According to PBEsol, rutile VO2 (space group P4_2/mnm) has a density of states within about 0.2 eV of the Fermi level of 0.502 states/eV per atom, a spin polarisation near the Fermi level of 86.28 % and a largest spin moment on one atom of 1.000 μB.

According to revPBE, a 2D sheet of NbS2 (+6% in-plane biaxial strain) has a density of states within about 0.2 eV of the Fermi level of 1.101 states/eV per atom, an energy relative to the unstrained cell of 89.61 meV/atom and a mean in-plane stress, positive in tension of 6.550 N/m.

At the PBEsol level, L21 FeCo2Ge (remark: doubtful) shows a density of states within about 0.2 eV of the Fermi level of 0.889 states/eV per atom and a spin polarisation near the Fermi level of -56.72 %.

According to r2SCAN, gamma-TiCu (space group P4/nmm) has a density of states within about 0.2 eV of the Fermi level of 0.582 states/eV per atom and a mean Fermi velocity of 3.925 10⁵ m/s.

At the r2SCAN level, FePtNi (space group P3m1) (-1% (0001) biaxial strain) shows a density of states within about 0.2 eV of the Fermi level of 0.764 states/eV per atom, a mean Fermi velocity of 4.433 10⁵ m/s, a spin polarisation near the Fermi level of -59.06 % and a largest spin moment on one atom of 3.087 μB.

At the TPSS level, ordered Ta0.5Nb0.5Ru3 (space group P4/mmm) (applied [001]–[110] shear of +2.4%) shows a density of states within about 0.2 eV of the Fermi level of 1.148 states/eV per atom.

According to optB88-vdW, MnFePd3Pt3 (space group Amm2) (constrained to the MnFePd3Ni3 lattice) has a density of states within about 0.2 eV of the Fermi level of 0.716 states/eV per atom, a spin polarisation near the Fermi level of -5.59 % and a largest spin moment on one atom of 3.434 μB.

According to RPBE, Cd7Sn (space group P4/mmm) has a density of states within about 0.2 eV of the Fermi level of 0.378 states/eV per atom.